Ac3Ga5SnO14 in P321, trigonal; r²SCAN; me* (DOS): 0.35 mₑ; CB effective density of states at 300 K: 5.1e+18 per cm³; E_CB2 − E_CB1: 1.88 eV; effective mass of a hole (m*h): 4.0 mₑ; valence-band density-of-states effective mass: 6.6 mₑ; VB effective density of states at 300 K: 4.3e+20 per cm³
MnFeSn4 in I422, tetragonal; r²SCAN (remark: metallic, and in good metals electrons carry most of the heat); B/G: 1.32; speed of sound (longitudinal): 4.09 km/s; sound velocity vT (shear mode): 2.51 km/s; average speed of sound: 2.77 km/s; θ_Debye: 304 K; amorphous limit of the lattice thermal conductivity: 0.69 W/(m·K)
SrMgGa2Al2 in P-3m1, trigonal; r²SCAN; number of electrons in occupied 4s states per Ga atom: 1.2; DOS-weighted average of E − EF over occupied Ga 4s states: -6.41 eV; number of electrons in occupied 4p states per Ga atom: 2.7; DOS-weighted average of E − EF over occupied Ga 4p states: -2.78 eV; number of electrons in occupied 3p states per Al atom: 2.3; DOS-weighted average of E − EF over occupied Al 3p states: -3.32 eV
MgZrIr4Zn2 in P4/mmm; r²SCAN; Fermi-level DOS projected onto Zr 4d orbitals (per eV per Zr atom): 0.28; Fermi-level DOS projected onto Ir 5d orbitals (per eV per Ir atom): 0.36; Fermi-level DOS projected onto Zn 3d orbitals (per eV per Zn atom): 0.013
Ba8PdAg2Au in P2/m, monoclinic; r²SCAN; DOS at the Fermi level (SOC included): 0.84 per eV per atom
Ta6CrAl in Pm-3, cubic; r²SCAN; reflectivity at 450 nm: 59 %; reflectivity at 550 nm: 62 %; reflectivity at 633 nm: 68 %; reflectivity at 650 nm: 68 %
B2 TmAu; r²SCAN (remark: 4f levels left out); computed energy gap including spin-orbit interaction: 0.00 eV
NaBiMnF6 in P-31c, trigonal; r2SCAN+U; energy separation to the next valence band of the same spin: 0.00 eV